formula & symmetry & system & measured & method & remark & result \\
\hline
aluminum nitride & Fm-3m & - & AlN (hexagonal, P63mc): formation enthalpy = -318 kJ/mol (298 K) & DFT-LDA & - & E_f -1.7 eV per atom \\
ordered In0.75Ga0.25Te0.25Se0.75 & Cm & sheet, thickness 1 layer & - & PBE+D3 & doubtful & E_vac − E_VBM 5.8 eV \\
Na3SbS4 & I-43m & (001) surface, 17.8 Å film & - & DFT-LDA & - & E_vac − E_VBM 6.1 eV \\
TiCuAl3 & P3m1 & silver replacing copper, 1-in-6 replacement & - & DFT (PBEsol) & - & near-Fermi-level density of states (DOS, window half-width ≈ 0.4 eV) 0.574 states/eV per atom \\